DFT results

We ran HSE06 on a neutral interstitial C atom (C_i) in Rh3Zn (space group P63/mmc) (24-atom cell, Rh-rich) (remark: doubtful: it includes the strain energy of another functional's geometry) and found that its defect formation energy is 0.1 eV. We ran r2SCAN+D3(BJ) on a neutral Mg vacancy (site 1 of 2) in Mg2PtGaO6 (space group R3) (40-atom cell, from the pure elements) and found that its defect formation energy is 8.7 eV. We ran r2SCAN+D3(BJ)-ATM on a neutral O monovacancy (VO) (5-fold site) in Sr2HfPtO6 (space group C2/m) (30-atom cell, from the pure elements) (remark: doubtful: it includes the strain energy of another functional's geometry) and found that its defect formation energy is 3.2 eV. We ran HSE06 on a neutral Cu interstitial in BaCu2Si (space group Pmmn) (32-atom cell, from the pure elements) (remark: doubtful: it includes the strain energy of another functional's geometry) and found that its defect formation energy is 1.7 eV. When a neutral La monovacancy (VLa) (next to 4 La and 12 Rh) in SrLa3Rh8 (space group R3m) (36-atom cell, from the pure elements) is calculated with r²SCAN, the defect formation energy is 2.8 eV. We ran r²SCAN on a neutral Al-on-Ni antisite (4-fold site) in YNi2Al2 (space group I4/mmm) (30-atom cell, from the pure elements) and found that its defect formation energy is 0.3 eV. We ran HSE06 on a neutral Ga monovacancy (VGa) (8-fold site) in Hf3Cu6Ga5 (space group C2/m) (28-atom cell, from the pure elements) (remark: doubtful: it includes the strain energy of another functional's geometry) and found that its defect formation energy is 2.3 eV. We ran HSE06 on a neutral Ni-on-Co antisite in NbCo4Ni (space group F-43m) (24-atom cell, from the pure elements) (remark: doubtful: it includes the strain energy of another functional's geometry) and found that its defect formation energy is -0.6 eV. We ran r²SCAN on a neutral Ga vacancy in Sc2InGaN4 (space group R3m) (32-atom cell, from the pure elements) and found that its defect formation energy is 5.7 eV. When a neutral Ti monovacancy (VTi) (next to 8 Al and 4 Ti) in Ti5TaAl6 (space group Cmmm) (36-atom cell, from the pure elements) is calculated with PBEsol, the defect formation energy is 2.1 eV. When a neutral Sr monovacancy (VSr) in SrAg2InGa (space group Imm2) (25-atom cell, from the pure elements) is calculated with PBEsol, the defect formation energy is 3.1 eV. When a neutral O monovacancy (VO) (site 3 of 4) in Sc3GaO6 (space group Cmc21) (40-atom cell, from the pure elements) is calculated with PBEsol, the defect formation energy is 6.3 eV. When a neutral Zn monovacancy (VZn) (site 2 of 3) in MgHgZn3Te5 (space group Cm) (30-atom cell, from the pure elements) is calculated with PBEsol (remark: doubtful), the defect formation energy is 2.3 eV. We ran SOGGA on a neutral As monovacancy (VAs) (site 2 of 5) in Ga6As5Sb (space group Pm) (48-atom cell, from the pure elements) (remark: doubtful: it includes the strain energy of another functional's geometry) and found that its defect formation energy is 3.0 eV. When a neutral N monovacancy (VN) (site 3 of 4) in Hf3Si3N8 (space group C2) (28-atom cell, from the pure elements) is calculated with SevenNet-l3i5 (machine-learned potential), the defect formation energy is 3.7 eV. We ran PBEsol on a neutral Ta-on-Co antisite (site 1 of 2) in TaCo6Al (space group P-6m2) (24-atom cell, from the pure elements) and found that its defect formation energy is 0.3 eV. We ran rVV10 on a neutral Ga vacancy (site 5 of 8) in Ga8TeSe5S2 (space group P3m1) (48-atom cell, from the pure elements) and found that its defect formation energy is 2.2 eV. When a neutral native Al interstitial (Al_i) in ordered In0.8Al0.2N (space group Cm) (30-atom cell, from the pure elements) is calculated with PBEsol, the defect formation energy is 2.7 eV. When a neutral native Ba interstitial (Ba_i) in BaAgAuS2 (space group C2/m) (30-atom cell, from the pure elements) is calculated with r²SCAN, the defect formation energy is 0.4 eV. We ran r2SCAN+SOC on a neutral Sr interstitial in SrIr2Zn (space group R-3m) (32-atom cell, from the pure elements) (remark: doubtful: it includes the strain energy of another functional's geometry) and found that its defect formation energy is 0.8 eV. When a neutral Cu antisite on the Ge site (CuGe) in CaYCu2Ge2 (space group P-3m1) (24-atom cell, from the pure elements) is calculated with mBEEF (remark: doubtful: it includes the strain energy of another functional's geometry), the defect formation energy is 1.4 eV. We ran LDA on a neutral native Ag interstitial (Ag_i) in PdAuAg6 (space group P-6m2) (24-atom cell, from the pure elements) (remark: doubtful: it includes the strain energy of another functional's geometry) and found that its defect formation energy is 1.7 eV. When a neutral Cd vacancy (site 4 of 7) in Cd7HgS8 (space group P3m1) (48-atom cell, from the pure elements) is calculated with r2SCAN+rVV10, the defect formation energy is 4.6 eV. We ran HSE06 on a neutral Sn monovacancy (VSn) (next to 4 Ge) in SnGe4Si (space group Pm) (24-atom cell, from the pure elements) (remark: doubtful: it includes the strain energy of another functional's geometry) and found that its defect formation energy is 2.6 eV.